First-principles data

Within r2SCAN meta-GGA, Li<sub>18</sub>Ta<sub>18</sub>CO<sub>36</sub> (#187) (non-spin-polarized) is found to have a volume of 9.6 Å³/atom.
Within r2SCAN meta-GGA, ordered Mg<sub>0.4</sub>Cd<sub>0.2</sub>Zn<sub>0.4</sub>S (#119) is found to have a volume of 21.8 Å³/atom.
Within r2SCAN meta-GGA, K<sub>16</sub>Na<sub>16</sub>PbO<sub>3</sub>(TeO<sub>3</sub>)<sub>15</sub> (#143) is found to have a density of 3.77 g/cm³, an energy above competing phases of 70 meV/atom and a cohesive energy of 3.69 eV/atom.
Sr<sub>3</sub>Pt<sub>2</sub>Cu (#62) was studied in r2SCAN meta-GGA, where its energy of formation equals -0.66 eV/atom.
Within r²SCAN+rVV10, Ti2CuIn (I4/mmm) is found to have a shear modulus of 59 GPa and a Young's modulus of 152 GPa.
ZnIn<sub>2</sub>SnAs<sub>4</sub> (#121) was studied in HSE06+D3, where its theoretical least direct gap equals 0.72 eV, its theoretical band gap with spin-orbit coupling equals 0.60 eV, its density equals 5.73 g/cm³ and its energy above competing phases equals 6 meV/atom.
Within r2SCAN meta-GGA, TiGa2Al (P4/mmm) is found to have a shear modulus of 52 GPa and a Young's modulus of 134 GPa.
CdSiAsP (#24) was studied in the study of doping limits (r²SCAN, against HSE06's band edges), where its n-type doping limit below the conduction-band bottom equals 0.11 eV and its p-type doping limit above the valence-band top equals -0.14 eV.
Within the study of a defect in HSE06 (in r²SCAN+rVV10's lattice), the Ti<sub>In</sub> defect in In<sub>2</sub>GeSe<sub>4</sub> (#12) is found to have a defect's donor level by HSE06, below the conduction-band bottom of 0.54 eV and a defect's deepest level by HSE06, from the nearer band edge of 0.08 eV.
Y2InN (P63/mmc) was studied in r2SCAN meta-GGA, where its density equals 6.00 g/cm³, its energy above competing phases equals 100 meV/atom, its cohesive energy equals 5.06 eV/atom and its states at Fermi level equals 0.53 per eV per atom.
YIrGa<sub>3</sub> (#62) was studied in r2SCAN meta-GGA, where its net moment equals 0.00 μB/atom.
Within r2SCAN meta-GGA, FeNi<sub>9</sub>Ga<sub>2</sub> (#123) is found to have a largest atomic moment of 3.19 μB, a magnetisation of 0.64 T, a size of the spin polarisation at Fermi level of 47 % and a lead of parallel spins over the best other order of 14 meV per magnetic atom.
Within r2SCAN meta-GGA, NaYI4 (P2/m, No. 10) is found to have a shear modulus of 5 GPa and a Young's modulus of 13 GPa.
the Ca<sub>2</sub>Pd<sub>3</sub>Ge(20-25) surface (#166) was studied in r2SCAN meta-GGA, where its surface energy equals 1.03 J/m2.
CuHg<sub>2</sub>BSe<sub>4</sub> (#121) was studied in r²SCAN+rVV10, where its bulk modulus equals 69 GPa.
Within HSEsol, YSc3O6 (Ia-3) is found to have a net moment of 0.00 μB/atom.
Mn<sub>3</sub>FeRh<sub>2</sub>As<sub>3</sub> (#38) was studied in r2SCAN meta-GGA, where its largest atomic moment equals 3.99 μB, its magnetisation equals 0.81 T, its size of the spin polarisation at Fermi level equals 12 % and its lead of parallel spins over the best other order equals -4.6 meV per magnetic atom.
Ti<sub>5</sub>Sn<sub>3</sub> (#193) was studied in r2SCAN meta-GGA, where its net moment equals 0.00 μB/atom.
Within r2SCAN meta-GGA, MgB<sub>2</sub>O<sub>4</sub> (#15) is found to have a shear modulus of 102 GPa and a Young's modulus of 253 GPa.
the Hf<sub>4</sub>AlN<sub>2</sub>(130) surface (#63) was studied in r2SCAN meta-GGA, where its surface energy equals 1.76 J/m2.
Within r2SCAN meta-GGA, KSnO<sub>2</sub> (#2) is found to have a bulk modulus of 33 GPa.
Within r2SCAN meta-GGA, Gd<sub>2</sub>Sn (#194) is found to have a density of 8.47 g/cm³, an energy above competing phases of 1 meV/atom, a cohesive energy of 4.52 eV/atom and a states at Fermi level of 0.17 per eV per atom.
The Ta<sub>Cu</sub> defect in Cu<sub>2</sub>ZnSiSe<sub>2</sub>S<sub>2</sub> (#5) was studied in the study of a defect (r²SCAN, against HSE06's band edges), where its defect's formation energy in mid-gap, under the growth that favours it equals 4.89 eV.
CeNiSb<sub>2</sub> (#129) was studied in r²SCAN+rVV10, where its share of the equilibrium shape on {001} equals 2 %.